Simulation summary

regular Si atom (as a self-trapping site) near the interface of La-doped HfO2/SiO2 on Si(001), 0.3 Å into the amorphous HfO2 from interface 3, the second interface of SiO2 with HfO2, at a site bonded to 5 O, Fermi level at the VBM of Si by HSE06 (remark: one site in one model; a lower state of another sort isn't counted; not checked against measurements) => formation energy from the neutral site as built (charge 0) 0.00 eV